First-principles data

1. gaseous AlC5H12N in the saturated vapor over solid Al2(C5H10N)2H4 (C5H10N has SMILES C1CC[N-]CC1), molecular crystal, space group P21/c, 2 formula units per primitive cell: PBE0-D4//rev-vdW-DF2 (remark: the same calculation in rev-vdW-DF2 missed its lab check on differences between like compounds; melting and decomposition are ignored; this method overstates metal-organics' vapor pressures, on average over tenfold; a very soft mode may overstate the entropy and pressure) amount fraction at the temperature at which the equilibrium vapour pressure is 1 Torr 1.8e-12
2. Si3N4, recoiling N atom, β-Si3N4 structure, on a threefold axis, bonded to 3 Si, 182-atom cell at 0 K, kicked about 3° off [0001], 87° from pointing at a bonded neighbour, on a line that passes 0.1 Å from the N atom 2.9 Å ahead: r²SCAN molecular dynamics highest kinetic energy reached by any atom except the primary knock-on atom after a recoil of 11.9 eV 0.8 eV, highest kinetic energy reached by any atom except the primary knock-on atom after a recoil of 14.3 eV 2.3 eV, highest kinetic energy reached by any atom except the primary knock-on atom after a recoil of 15.7 eV 3.7 eV, highest kinetic energy reached by any atom except the primary knock-on atom after a recoil of 17.2 eV 5.1 eV
3. non-crystalline InGaZnO4 formed by cooling at 270 kelvin per picosecond, In atom (bonded to 5 O; 3.92 Å from the defect) at an O vacancy (charge +2; the missing O was bonded to 2 In and 2 Zn; nearest metals In at 2.2 Å, In at 2.4 Å, Zn at 2.7 Å, Zn at 2.9 Å and Zn at 3.1 Å): r²SCAN (remark: not checked against measurements; a learned potential made the glass; without the cell's charged background, about 0.2 eV higher per unit of positive charge; with the core hole its sign may differ) In 1s BE shift (initial state only) vs. mean In BE of the defect-free film 0.03 eV, initial-state indium 1s core-electron binding energy minus that of the same atom without the defect -0.24 eV
4. an adatom of H on free-standing monolayer GaS: HSE06 (remark: the same atoms are lower as another defect; one charge is never the lowest in HSE06 (negative U); such values missed their lab check) (+/0) charge transition level above the VBM 2.14 eV, (+/0) charge transition level below the CBM 1.10 eV, ε(+1/0) vs. vacuum -4.63 eV, (0/-) charge transition level above the VBM 2.05 eV, (0/-) charge transition level below the CBM 1.18 eV, ε(0/-1) vs. vacuum -4.72 eV